Relaxed structures from a DFT study of these cases:
- a Ga vacancy with added 3 H near the interface of SiO2 on the polar faces of GaN
- a Ga vacancy near the interface of SiO2 on the polar faces of GaN

They can include metastable forms and reference structures, such as a clean host or a free molecule. Learned potentials proposed many of the starting structures, and made any amorphous part.

A periodic cell (Ga78H9N75O73Si33, charge +1, net moment 1 μB), relaxed in r2SCAN:
268
Lattice="11.4786 0 0 -0.4415 11.4701 0 0.483 -0.349 25.1699" pbc="T T T"
N 2.292 8.855 0.431
N 8.449 7.208 0.511
N 4.584 11.12 0.598
N 9.371 4.189 0.698
N 6.239 4.889 0.744
N 3.213 5.741 0.713
N 0.106 6.486 0.709
N 5.402 8.017 0.683
N 1.875 0.468 0.842
N 0.998 3.475 0.844
N 10.698 9.568 0.82
N 7.713 10.359 0.842
N 10.304 1.195 0.902
N 7.188 1.934 0.892
N 4.1 2.732 0.96
Ga 1.868 7.068 1.249
Ga 10.243 7.741 1.244
Ga 4.062 9.354 1.203
Ga 3.706 0.892 1.33
Ga 8.005 5.438 1.258
Ga 7.189 8.554 1.316
Ga 1.016 10.097 1.304
Ga 6.75 0.121 1.368
Ga 8.967 2.438 1.429
Ga 2.751 4.003 1.425
Ga 11.111 4.746 1.352
Ga 4.987 6.209 1.363
Ga 0.553 1.711 1.492
Ga 5.87 3.192 1.516
Ga 9.446 10.896 1.484
N 1.883 7.05 3.239
N 10.24 7.781 3.24
N 4.078 9.324 3.217
N 6.742 0.129 3.335
N 3.663 0.9 3.32
N 11.134 4.728 3.317
N 8.049 5.499 3.254
N 4.974 6.26 3.313
N 7.178 8.541 3.279
N 1.005 10.078 3.272
N 0.571 1.684 3.417
N 8.94 2.443 3.387
N 5.856 3.194 3.435
N 2.752 3.982 3.363
N 9.407 10.852 3.413
Ga 3.197 5.774 3.929
Ga 0.107 6.526 3.893
Ga 8.498 7.263 3.922
Ga 5.4 8.055 3.901
Ga 2.326 8.82 3.905
Ga 10.729 9.545 3.936
Ga 4.532 11.095 3.932
Ga 1.9 0.383 3.951
Ga 10.277 1.176 4.015
Ga 7.18 1.905 4
Ga 4.07 2.686 3.989
Ga 0.986 3.479 3.987
Ga 9.364 4.244 3.956
Ga 6.307 4.997 3.965
Ga 7.625 10.325 3.952
N 1.884 0.382 5.915
N 7.164 1.914 5.946
N 4.066 2.699 5.95
N 0.985 3.463 5.925
N 9.359 4.246 5.916
N 6.297 4.999 5.921
N 3.21 5.762 5.884
N 0.116 6.522 5.876
N 8.496 7.275 5.896
N 5.409 8.054 5.905
N 2.323 8.828 5.874
N 10.732 9.557 5.898
N 7.624 10.328 5.918
N 4.535 11.107 5.904
N 10.275 1.165 5.969
Ga 3.638 0.901 6.544
Ga 8.93 2.452 6.532
Ga 5.848 3.212 6.547
Ga 2.735 3.993 6.547
Ga 11.137 4.731 6.524
Ga 4.967 6.262 6.518
Ga 1.893 7.038 6.493
Ga 10.262 7.79 6.528
Ga 7.183 8.55 6.521
Ga 4.08 9.332 6.49
Ga 9.405 10.823 6.536
Ga 6.744 0.129 6.558
Ga 0.583 1.673 6.556
Ga 8.043 5.508 6.585
Ga 0.997 10.084 6.562
N 1.928 7.041 8.433
N 6.757 0.125 8.53
N 3.629 0.908 8.505
N 0.599 1.664 8.52
N 8.914 2.448 8.467
N 5.838 3.21 8.505
N 2.701 3.998 8.498
N 11.133 4.71 8.475
N 4.948 6.141 8.496
N 10.264 7.793 8.492
N 7.303 8.586 8.504
N 4.011 9.418 8.47
N 9.433 10.814 8.495
N 8.022 5.505 8.564
N 0.997 10.093 8.552
H 4.704 8.751 8.788
H 5.166 7.05 8.888
H 6.405 8.333 8.9
Ga 10.268 1.174 9.016
Ga 0.154 6.511 9
Ga 7.163 1.938 9.134
Ga 4.038 2.727 9.068
Ga 9.37 4.211 9.13
Ga 4.537 11.178 9.143
Ga 1.896 0.397 9.227
Ga 0.961 3.449 9.186
Ga 3.163 5.741 9.194
Ga 8.544 7.254 9.219
Ga 2.281 8.789 9.153
Ga 10.735 9.542 9.209
Ga 7.692 10.379 9.189
Ga 6.283 4.937 9.259
N 10.231 1.177 10.896
N 0.232 6.514 10.867
N 3.985 2.753 10.955
N 7.126 1.94 11.087
N 9.354 4.202 11.072
N 3.23 5.758 11.116
N 2.385 8.788 11.091
N 7.742 10.353 11.135
N 4.536 11.141 11.118
N 0.896 3.423 11.217
N 8.509 7.265 11.19
N 1.927 0.402 11.29
N 6.216 4.94 11.268
N 10.791 9.478 11.258
Ga 11.103 4.837 11.613
Ga 4.096 9.367 11.582
Ga 6.803 0.15 11.726
Ga 0.43 1.568 11.717
Ga 8.923 2.411 11.672
Ga 5.72 3.095 11.742
Ga 10.362 7.583 11.691
N 5.476 8.059 11.711
Ga 9.547 10.907 11.698
Ga 3.74 1.046 11.758
Ga 2.709 3.981 11.806
Ga 8.02 5.439 11.786
Ga 1.894 6.992 11.799
Ga 1.091 10.033 11.921
Ga 4.896 6.182 12.037
Ga 7.348 8.626 11.978
O 10.626 6.052 13.057
O 10.958 0.327 13.197
O 4.89 2.03 13.216
H 2.741 3.95 13.331
H 1.687 6.932 13.308
O 8.935 1.992 13.434
O 6.201 11.243 13.453
O 8.182 5.316 13.572
O 1.516 9.768 13.651
O 7.516 8.945 13.761
O 4.812 6.305 13.859
Si 9.829 0.946 14.272
Si 9.607 5.587 14.258
Si 7.098 10.362 14.457
Si 4.969 2.426 14.825
O 8.499 11.158 14.79
O 6.07 3.637 14.873
O 3.19 8.078 14.9
O 10.153 4.252 14.957
Si 2.406 9.496 14.956
O 3.567 10.642 14.968
Si 3.928 6.668 15.179
O 3.517 2.919 15.332
O 9.632 6.833 15.287
O 2.808 5.491 15.362
O 10.6 1.696 15.47
O 5.448 1.2 15.748
O 0.99 3.511 15.699
O 6.111 10.238 15.745
Si 10.901 3.219 15.949
Si 2.501 4.016 15.961
O 7.374 5.849 16.033
Si 4.745 11.084 16.002
Si 6.784 4.32 16.169
O 1.538 9.559 16.3
Si 8.525 6.948 16.452
O 4.782 6.801 16.581
O 7.91 3.301 16.708
O 8.192 8.526 16.667
O 10.506 9.872 16.859
O 5.621 4.447 17.297
O 10.353 3.364 17.48
O 2.649 4.086 17.542
Si 0.499 9.591 17.515
Si 9.03 9.651 17.502
O 4.222 10.814 17.502
O 8.117 10.974 17.689
Si 5.276 5.929 17.886
O 9.123 6.467 17.875
Si 8.823 3.204 18.058
O 0.529 8.164 18.302
O 0.919 10.794 18.534
O 6.612 6.426 18.702
O 8.581 1.818 18.83
Si 2.75 4.858 18.943
O 4.072 5.804 18.947
Si 4.878 -0.171 19.037
Si 8.014 0.316 19
O 9.383 9.19 19.02
O 6.423 0.278 19.143
O 8.359 4.361 19.103
Si 8.147 5.97 19.076
O 1.46 5.8 19.194
O 3.993 1.165 19.295
Si 0.998 7.298 19.595
O 2.89 3.659 19.992
O 4.032 10.048 20.012
Si 1.196 -0.142 20.066
O 2.279 8.042 20.24
O 1.641 1.398 20.291
Si 3.119 2.098 20.305
O 8.148 11.075 20.346
Si 9.434 10.102 20.37
O 8.61 6.623 20.467
O 10.696 11.101 20.485
O 11.243 7.136 20.655
Si 2.875 9.374 20.941
O 1.682 10.46 21.059
Si 9.783 7.366 21.305
O 9.488 8.951 21.489
O 3.95 2.192 21.685
O 5.354 0.038 22.321
O 3.248 8.934 22.469
Si 4.833 1.47 22.807
O 9.674 6.751 22.829
O 5.733 8.954 23.398
O 4.917 4.464 23.502
O 11.063 4.575 23.536
O 1.12 7.642 23.499
O 6.046 2.232 23.581
O 9.763 2.221 23.618
O 8.362 4.418 23.632
O 2.321 5.036 23.557
O 1.117 1.191 23.723
O 6.972 6.556 23.65
O 7.785 -0.25 23.804
O 4.273 6.906 23.795
O 8.316 8.629 23.831
Si 2.283 8.699 23.77
O 9.911 10.647 23.825
Ga 5.599 10.693 23.764
Ga 0.754 5.894 23.911
Si 8.528 7.043 23.936
O 1.626 10.194 23.872
O 3.702 1.014 23.952
Si 9.787 3.762 24.039
Ga 6.602 4.002 23.957
Ga 10.851 0.891 24.091
Si 3.772 5.378 24.081
Si 5.733 7.553 24.077
Si 2.304 0.274 24.248
Si 8.443 10.165 24.238
H 7.642 1.557 25.035
H 1.489 3.073 24.989
H 11.124 9.34 24.973
H 4.668 2.413 25.115

A periodic cell (Ga78H9N75O73Si33, charge +2), relaxed in r2SCAN:
268
Lattice="11.4786 0 0 -0.4415 11.4701 0 0.483 -0.349 25.1699" pbc="T T T"
N 2.293 8.869 0.425
N 8.45 7.224 0.507
N 4.585 11.136 0.598
N 9.372 4.205 0.699
N 6.241 4.907 0.74
N 3.215 5.756 0.71
N 0.107 6.501 0.703
N 5.402 8.034 0.677
N 1.879 0.484 0.841
N 1.002 3.492 0.847
N 10.7 9.584 0.816
N 7.714 10.377 0.84
N 10.307 1.211 0.902
N 7.188 1.952 0.893
N 4.1 2.748 0.957
Ga 1.867 7.084 1.244
Ga 10.245 7.756 1.236
Ga 4.061 9.368 1.201
Ga 3.708 0.908 1.333
Ga 8.007 5.457 1.259
Ga 7.191 8.57 1.311
Ga 1.017 10.112 1.301
Ga 6.752 0.138 1.369
Ga 8.97 2.455 1.428
Ga 2.752 4.022 1.43
Ga 11.113 4.763 1.351
Ga 4.987 6.23 1.36
Ga 0.556 1.728 1.49
Ga 5.869 3.213 1.517
Ga 9.448 10.911 1.48
N 1.888 7.061 3.235
N 10.246 7.793 3.234
N 4.08 9.338 3.211
N 6.745 0.145 3.333
N 3.667 0.916 3.321
N 11.138 4.74 3.317
N 8.05 5.51 3.254
N 4.979 6.275 3.306
N 7.183 8.555 3.271
N 1.009 10.093 3.268
N 0.575 1.699 3.418
N 8.944 2.455 3.388
N 5.859 3.213 3.437
N 2.759 3.998 3.37
N 9.412 10.866 3.409
Ga 3.208 5.794 3.939
Ga 0.112 6.54 3.891
Ga 8.505 7.275 3.918
Ga 5.407 8.069 3.904
Ga 2.33 8.832 3.903
Ga 10.733 9.557 3.933
Ga 7.629 10.337 3.948
Ga 4.536 11.106 3.934
Ga 1.904 0.395 3.954
Ga 10.281 1.186 4.018
Ga 7.182 1.92 4.005
Ga 4.075 2.7 3.999
Ga 0.992 3.494 3.992
Ga 9.368 4.256 3.958
Ga 6.306 5.02 3.979
N 1.89 0.394 5.915
N 7.168 1.929 5.947
N 0.998 3.475 5.933
N 9.366 4.254 5.916
N 6.301 5.021 5.931
N 3.227 5.78 5.891
N 0.122 6.529 5.873
N 8.508 7.281 5.883
N 5.418 8.07 5.886
N 2.325 8.837 5.867
N 10.737 9.567 5.893
N 7.63 10.343 5.908
N 4.539 11.117 5.902
N 10.283 1.174 5.97
N 4.074 2.712 5.957
Ga 8.934 2.462 6.54
Ga 11.142 4.742 6.528
Ga 1.897 7.05 6.493
Ga 10.267 7.8 6.527
Ga 7.192 8.559 6.509
Ga 4.085 9.338 6.491
Ga 9.406 10.831 6.541
Ga 6.747 0.139 6.561
Ga 3.644 0.911 6.552
Ga 0.591 1.685 6.566
Ga 5.854 3.238 6.566
Ga 2.75 4.018 6.562
Ga 8.049 5.521 6.595
Ga 4.976 6.301 6.604
Ga 1 10.095 6.563
N 1.935 7.034 8.434
N 6.763 0.127 8.524
N 3.644 0.898 8.51
N 0.606 1.664 8.525
N 8.922 2.444 8.469
N 5.853 3.224 8.513
N 2.711 4.004 8.514
N 11.14 4.706 8.481
N 4.979 6.221 8.521
N 10.278 7.79 8.487
N 7.297 8.565 8.479
N 4.024 9.386 8.464
N 0.998 10.098 8.548
N 9.424 10.804 8.495
N 8.037 5.501 8.563
H 4.644 8.617 8.724
H 6.391 8.189 8.757
Ga 10.271 1.163 9.022
Ga 0.164 6.507 8.995
Ga 7.169 1.941 9.142
Ga 4.057 2.727 9.067
Ga 9.371 4.207 9.137
Ga 2.287 8.791 9.136
Ga 4.553 11.147 9.139
Ga 1.907 0.396 9.237
Ga 0.974 3.45 9.197
Ga 3.255 5.78 9.173
Ga 8.549 7.253 9.209
Ga 10.737 9.54 9.21
Ga 7.675 10.349 9.189
Ga 6.253 5.013 9.256
H 5.541 7.809 10.487
N 10.239 1.168 10.898
N 0.244 6.506 10.868
N 4 2.738 10.954
N 7.136 1.927 11.088
N 9.368 4.192 11.076
N 3.251 5.742 11.134
N 2.388 8.781 11.081
N 7.748 10.337 11.133
N 4.546 11.127 11.112
N 0.906 3.414 11.229
N 8.521 7.254 11.181
N 1.937 0.395 11.293
N 6.224 4.933 11.278
N 10.797 9.471 11.251
N 5.497 8.012 11.493
Ga 4.122 9.34 11.528
Ga 11.112 4.829 11.624
Ga 6.812 0.139 11.729
Ga 0.433 1.552 11.733
Ga 8.93 2.401 11.678
Ga 5.735 3.091 11.742
Ga 10.362 7.58 11.691
Ga 9.545 10.897 11.699
Ga 3.758 1.032 11.766
Ga 2.724 3.966 11.786
Ga 8.027 5.43 11.785
Ga 1.907 6.992 11.756
Ga 1.095 10.028 11.921
Ga 7.337 8.604 11.971
Ga 4.92 6.173 12.085
O 10.651 6.054 13.061
O 10.962 0.319 13.196
O 4.897 2.011 13.207
H 2.774 3.919 13.321
H 1.733 6.895 13.285
O 8.925 1.965 13.433
O 6.187 11.206 13.446
O 8.207 5.301 13.567
O 1.488 9.731 13.649
O 7.478 8.903 13.75
O 4.832 6.27 13.886
Si 9.821 0.92 14.274
Si 9.626 5.574 14.26
Si 7.088 10.322 14.45
Si 4.974 2.407 14.819
O 8.495 11.119 14.764
O 6.077 3.614 14.866
O 10.181 4.232 14.938
O 3.17 8.04 14.856
Si 2.395 9.464 14.945
O 3.559 10.607 14.954
Si 3.917 6.634 15.168
O 3.519 2.909 15.313
O 2.772 5.468 15.32
O 9.641 6.814 15.291
O 10.578 1.67 15.479
O 5.436 1.173 15.737
O 0.993 3.457 15.703
O 6.103 10.214 15.742
Si 10.899 3.193 15.949
Si 2.494 3.995 15.947
O 7.362 5.848 16.019
Si 4.735 11.056 15.991
Si 6.782 4.315 16.16
O 1.539 9.52 16.295
Si 8.519 6.939 16.443
O 4.739 6.777 16.587
O 8.19 8.518 16.646
O 7.915 3.305 16.699
O 10.504 9.86 16.85
O 5.618 4.438 17.287
O 10.352 3.356 17.477
O 2.662 4.102 17.524
Si 0.494 9.575 17.507
Si 9.024 9.641 17.487
O 4.205 10.793 17.491
O 8.115 10.968 17.672
Si 5.267 5.914 17.887
O 9.112 6.461 17.869
Si 8.82 3.2 18.053
O 0.52 8.158 18.308
O 0.92 10.782 18.518
O 6.604 6.417 18.696
O 8.572 1.811 18.819
Si 2.744 4.856 18.935
Si 4.869 -0.177 19.018
Si 8.005 0.309 18.981
O 4.075 5.788 18.962
O 9.367 9.176 19.007
O 6.412 0.272 19.12
O 8.356 4.354 19.101
Si 8.14 5.962 19.071
O 1.456 5.796 19.19
O 3.982 1.161 19.276
Si 0.994 7.292 19.596
Si 1.181 -0.154 20.047
O 2.866 3.646 19.974
O 4.025 10.058 20.017
O 2.278 8.032 20.246
O 1.624 1.385 20.274
Si 3.097 2.087 20.277
O 8.132 11.066 20.331
Si 9.417 10.093 20.351
O 8.607 6.613 20.466
O 10.68 11.091 20.463
O 11.243 7.131 20.661
Si 2.863 9.374 20.932
O 1.663 10.451 21.051
Si 9.777 7.365 21.295
O 9.475 8.949 21.479
O 3.922 2.181 21.667
O 5.403 0.074 22.314
O 3.245 8.959 22.47
Si 4.814 1.488 22.788
O 9.675 6.763 22.83
O 5.723 8.97 23.395
O 4.915 4.468 23.501
O 11.07 4.578 23.537
O 1.119 7.652 23.495
O 9.752 2.23 23.63
O 6.021 2.269 23.562
O 8.369 4.434 23.625
O 2.319 5.042 23.558
O 6.972 6.564 23.649
O 1.12 1.215 23.729
O 7.782 -0.23 23.809
O 4.281 6.907 23.782
O 8.304 8.645 23.83
Si 2.275 8.717 23.763
Ga 5.599 10.705 23.777
O 9.911 10.662 23.824
O 3.711 0.997 23.937
Ga 0.751 5.906 23.9
Si 8.53 7.06 23.93
O 1.607 10.206 23.874
Si 9.789 3.774 24.038
Ga 6.613 4.051 23.952
Ga 10.854 0.905 24.082
Si 3.766 5.389 24.08
Si 5.734 7.567 24.071
Si 2.299 0.284 24.246
Si 8.443 10.181 24.233
H 7.652 1.574 25.036
H 1.493 3.093 24.992
H 11.126 9.357 24.969
H 4.663 2.433 25.111

A periodic cell (Ga78H9N75O73Si33, charge +2), relaxed in r2SCAN:
268
Lattice="11.4786 0 0 -0.4415 11.4701 0 0.483 -0.349 25.1699" pbc="T T T"
N 2.293 8.855 0.424
N 8.451 7.208 0.504
N 4.588 11.119 0.593
N 9.373 4.189 0.694
N 6.243 4.891 0.736
N 3.216 5.741 0.707
N 0.106 6.487 0.701
N 5.402 8.017 0.673
N 1.877 0.467 0.838
N 0.999 3.475 0.841
N 10.697 9.566 0.819
N 7.715 10.359 0.836
N 10.307 1.192 0.897
N 7.191 1.933 0.883
N 4.098 2.729 0.946
Ga 1.866 7.069 1.241
Ga 10.242 7.739 1.24
Ga 4.063 9.352 1.197
Ga 3.707 0.889 1.326
Ga 11.113 4.748 1.347
Ga 8.01 5.441 1.255
Ga 7.191 8.554 1.307
Ga 1.015 10.095 1.3
Ga 6.755 0.12 1.365
Ga 8.972 2.438 1.422
Ga 2.751 4.003 1.419
Ga 4.99 6.213 1.358
Ga 0.554 1.71 1.487
Ga 5.871 3.191 1.502
Ga 9.446 10.895 1.483
N 8.053 5.499 3.249
N 1.884 7.05 3.234
N 10.239 7.779 3.24
N 4.081 9.323 3.209
N 6.747 0.126 3.328
N 3.665 0.899 3.314
N 11.139 4.729 3.314
N 4.977 6.258 3.305
N 7.181 8.538 3.267
N 1.006 10.076 3.269
N 0.573 1.682 3.414
N 8.945 2.442 3.381
N 5.859 3.19 3.421
N 2.756 3.98 3.356
N 9.408 10.848 3.411
Ga 3.201 5.773 3.925
Ga 0.109 6.527 3.895
Ga 8.495 7.264 3.932
Ga 5.408 8.053 3.904
Ga 2.332 8.818 3.904
Ga 10.731 9.542 3.941
Ga 4.538 11.093 3.93
Ga 1.903 0.379 3.951
Ga 10.28 1.17 4.017
Ga 7.185 1.9 3.997
Ga 4.075 2.683 3.987
Ga 0.991 3.476 3.988
Ga 9.369 4.242 3.956
Ga 6.313 4.992 3.959
Ga 7.625 10.315 3.961
N 1.886 0.383 5.912
N 7.169 1.916 5.938
N 4.069 2.702 5.944
N 0.989 3.466 5.925
N 9.364 4.249 5.913
N 6.303 4.994 5.908
N 3.209 5.764 5.877
N 0.116 6.528 5.877
N 8.491 7.276 5.898
N 5.409 8.053 5.886
N 2.328 8.832 5.87
N 10.734 9.557 5.901
N 7.622 10.321 5.914
N 4.539 11.112 5.895
N 10.277 1.162 5.967
Ga 3.641 0.904 6.545
Ga 8.932 2.455 6.536
Ga 5.854 3.214 6.549
Ga 11.14 4.737 6.528
Ga 4.974 6.263 6.508
Ga 1.896 7.046 6.494
Ga 10.25 7.794 6.545
Ga 4.09 9.336 6.494
Ga 6.751 0.129 6.561
Ga 0.584 1.675 6.563
Ga 2.741 3.999 6.553
Ga 8.043 5.513 6.593
Ga 7.168 8.552 6.608
Ga 0.999 10.087 6.571
Ga 9.393 10.819 6.55
N 1.931 7.048 8.432
N 6.769 0.131 8.523
N 3.631 0.917 8.501
N 0.606 1.669 8.521
N 8.923 2.454 8.465
N 5.846 3.207 8.501
N 2.716 4.019 8.503
N 11.144 4.714 8.476
N 4.975 6.161 8.475
N 10.25 7.789 8.502
N 7.22 8.56 8.523
N 4.054 9.415 8.466
N 9.433 10.812 8.502
N 8.03 5.501 8.562
N 1.014 10.088 8.555
H 4.853 8.828 8.721
H 5.323 7.078 8.752
Ga 10.268 1.169 9.022
Ga 0.156 6.514 9.006
Ga 7.176 1.932 9.137
Ga 4.049 2.73 9.07
Ga 9.378 4.218 9.136
Ga 4.549 11.184 9.133
Ga 1.904 0.398 9.236
Ga 0.976 3.452 9.195
Ga 3.201 5.77 9.194
Ga 8.46 7.293 9.218
Ga 2.324 8.79 9.153
Ga 10.738 9.538 9.214
Ga 7.66 10.292 9.18
Ga 6.289 4.939 9.254
H 5.676 7.972 10.483
N 10.241 1.188 10.897
N 0.247 6.523 10.87
N 3.992 2.763 10.955
N 7.134 1.946 11.086
N 9.368 4.207 11.072
N 3.249 5.773 11.118
N 2.402 8.798 11.093
N 7.756 10.353 11.14
N 4.547 11.155 11.108
N 0.906 3.432 11.221
N 8.519 7.269 11.197
N 1.937 0.41 11.29
N 6.225 4.946 11.263
N 10.802 9.485 11.253
N 5.518 8.05 11.495
Ga 4.133 9.369 11.537
Ga 11.111 4.848 11.626
Ga 6.818 0.153 11.725
Ga 0.433 1.569 11.733
Ga 8.929 2.418 11.677
Ga 5.731 3.105 11.748
Ga 10.362 7.593 11.69
Ga 9.548 10.915 11.694
Ga 3.753 1.053 11.766
Ga 2.723 3.996 11.801
Ga 8.028 5.45 11.788
Ga 1.908 7.008 11.794
Ga 1.099 10.041 11.926
Ga 7.357 8.632 12.002
Ga 4.925 6.213 12.053
O 10.641 6.059 13.059
O 10.967 0.341 13.193
O 4.898 2.031 13.209
H 2.746 3.97 13.329
H 1.692 6.932 13.306
O 8.935 1.992 13.433
O 6.194 11.216 13.443
O 8.2 5.305 13.568
O 1.501 9.762 13.654
O 7.498 8.926 13.78
O 4.821 6.3 13.856
Si 9.831 0.947 14.273
Si 9.62 5.587 14.263
Si 7.098 10.35 14.461
Si 4.974 2.431 14.822
O 8.501 11.153 14.772
O 6.081 3.634 14.865
O 3.194 8.074 14.869
O 10.17 4.251 14.952
Si 2.406 9.49 14.951
O 3.564 10.639 14.961
Si 3.933 6.662 15.162
O 3.521 2.932 15.315
O 2.794 5.497 15.345
O 9.639 6.836 15.284
O 10.597 1.694 15.474
O 5.442 1.2 15.742
O 0.996 3.497 15.701
O 6.112 10.246 15.75
Si 10.907 3.216 15.953
Si 2.502 4.022 15.954
O 7.379 5.852 16.023
Si 4.741 11.084 15.998
Si 6.79 4.323 16.163
O 1.545 9.544 16.299
Si 8.527 6.952 16.447
O 4.774 6.798 16.571
O 7.917 3.306 16.704
O 8.194 8.529 16.661
O 10.509 9.871 16.854
O 5.625 4.451 17.288
O 10.358 3.368 17.481
O 2.66 4.1 17.534
Si 0.5 9.585 17.509
Si 9.032 9.652 17.497
O 4.215 10.815 17.498
O 8.122 10.977 17.683
Si 5.28 5.933 17.877
O 9.126 6.47 17.87
Si 8.826 3.209 18.056
O 0.528 8.161 18.3
O 0.922 10.786 18.53
O 6.615 6.431 18.692
O 8.584 1.822 18.828
Si 2.757 4.869 18.937
O 4.079 5.812 18.945
Si 4.879 -0.163 19.026
Si 8.016 0.32 18.992
O 9.383 9.19 19.016
O 6.423 0.286 19.134
O 8.36 4.364 19.101
Si 8.148 5.973 19.069
O 1.468 5.807 19.199
O 3.992 1.173 19.285
Si 0.999 7.303 19.594
O 2.895 3.667 19.985
O 4.036 10.067 20.02
Si 1.189 -0.137 20.054
O 2.273 8.057 20.247
O 1.624 1.409 20.261
Si 3.102 2.102 20.279
O 8.144 11.076 20.341
Si 9.429 10.102 20.363
O 8.61 6.623 20.466
O 10.694 11.098 20.485
O 11.245 7.141 20.657
Si 2.87 9.392 20.935
O 1.687 10.487 21.061
Si 9.782 7.37 21.296
O 9.48 8.953 21.487
O 3.911 2.174 21.68
O 5.415 0.066 22.307
O 3.248 8.965 22.473
Si 4.813 1.473 22.787
O 9.681 6.756 22.827
O 5.724 8.954 23.39
O 4.921 4.46 23.494
O 11.072 4.563 23.532
O 1.13 7.631 23.485
O 9.755 2.213 23.624
O 6.015 2.258 23.562
O 8.374 4.421 23.619
O 2.321 5.021 23.559
O 6.974 6.547 23.645
O 1.123 1.199 23.726
O 7.784 -0.246 23.805
O 4.281 6.894 23.776
O 8.3 8.628 23.828
Si 2.275 8.703 23.76
O 9.913 10.643 23.821
Ga 5.601 10.689 23.772
O 3.716 0.961 23.933
Ga 6.618 4.041 23.949
Ga 0.753 5.889 23.896
Si 8.532 7.044 23.926
O 1.591 10.184 23.878
Si 9.793 3.757 24.033
Ga 10.855 0.887 24.08
Si 3.768 5.375 24.077
Si 5.736 7.551 24.066
Si 2.296 0.262 24.243
Si 8.445 10.164 24.23
H 7.661 1.551 25.026
H 1.488 3.073 24.986
H 11.124 9.34 24.972
H 4.665 2.411 25.101
